Computed values

compound; space group; system; theory; remark; result
Mn3Fe2Ni2; Imm2; at 15 GPa; HISS; -; magnetic moment 2.3 Bohr magnetons per atom
WIr3; Pm-3m; -; GAM; -; "D(E) averaged from about 0.2 eV below to about 0.2 eV above EF 0.725 states/eV per atom; average band velocity magnitude at EF 4.254 10⁵ m/s"
Ca1 Cu2 S4 V1; I-42m; at a pressure of 3 GPa; r2SCAN; -; volume 20 Å³/atom
Al1 Pt1 Zn2; P6_3/mmc; -; r2SCAN; -; volume 15 Å³/atom
Mg3 O1 Se2; Immm; -; HSE06; -; volume 17 Å³/atom
Pd1 Pt5 Ti4; P4/mmm; -; PBEsol; -; "elastic stiffness c33 354.7 GPa; elastic stiffness c44 110.7 GPa; Poisson's ratio from the Hill-averaged bulk and shear moduli 0.324; polycrystalline longitudinal sound velocity 4.889 km/s; shear sound speed (polycrystalline) 2.496 km/s; elastic Debye temperature θD 338.2 K"
Ge1 Mn8; I4/mmm; -; HSE06; without LO-TO splitting; top zone-centre optical mode 345 cm⁻¹
F1 Hg1; I4/mmm; at a pressure of 1.5 GPa; PET-OMat-S+D3(BJ) (machine-learned potential); without LO-TO splitting; top zone-centre optical mode 321 cm⁻¹